First-principles data

DFT-PBEsol run on Al₃Fe₅B₂ in No. 127, O substitutional on B (OB), 12.5% O doping finished: density of states within about 0.4 eV of the Fermi level = 0.910 states/eV per atom, spin polarisation near the Fermi level = -48.03 %, net spin moment of the cell = 12.27 μB, largest spin moment on one atom = 0.944 μB
SevenNet-l3i5 (machine-learned potential) run on ScPd2Cu in Fmmm finished: volume = 15.6 Å³ per atom
DFT-r2SCAN run on Y₅Ge₂O₁₂ in No. 12, Zr substitutional on Y (ZrY) (site 2 of 3), on 1 of 10 sublattice sites finished: lattice constant a = 12.18 Å, lattice constant b = 5.720 Å, lattice constant c = 7.146 Å, mean distance from the doped site to its 7 nearest neighbours = 2.191 Å, change in volume per atom = -1.451 %
DFT-r2SCAN run on In3Ga4PAs6 in R3m, neutral As vacancy (site 6 of 6), 42-atom cell finished: mean outward shift of the defect site's first shell of neighbours = -0.258 Å, largest shift of a host atom = 0.447 Å